Computed values

Cu2MnIn [Fm-3m] / DFT (r2SCAN) / frequency of the highest phonon mode 217 1/cm / phonon band center 138 1/cm / first-moment Debye temperature 265 K / largest phonon band gap 0 1/cm / zero-point energy (ZPE) 25.7 meV per atom / c_V(298 K) 0.322 J/g·K
BaAlNbO5 [C2/c], holes / HSE06 + spin-orbit coupling / Seebeck coefficient S at room temperature and doping concentration 1e+18 cm⁻³ 700 μV/K / Seebeck coefficient S at room temperature and doping concentration 1e+19 cm⁻³ 502 μV/K / Seebeck coefficient S at room temperature and doping concentration 1e+20 cm⁻³ 308 μV/K / Seebeck coefficient S at room temperature and doping concentration 1e+21 cm⁻³ 136 μV/K
Hf2O(AsO4)2 [C2/m] / DFT (r2SCAN) / max. polar LO freq. 1023 1/cm
InRhO3 perovskite, hole carriers / HSE06 + spin-orbit coupling / Seebeck coefficient S at T = 600 K and doping concentration 1e+18 cm⁻³ 800 μV/K / Seebeck coefficient S at T = 600 K and doping concentration 1e+19 cm⁻³ 602 μV/K / Seebeck coefficient S at T = 600 K and doping concentration 1e+20 cm⁻³ 403 μV/K / Seebeck coefficient S at T = 600 K and doping concentration 1e+21 cm⁻³ 206 μV/K